Simulation summary

At the DFT (PBE) level, Sn2ZnCdO6 (R3, #146) (R3 order with 46% unlike pairs) shows a calculated band gap of 1.08 eV.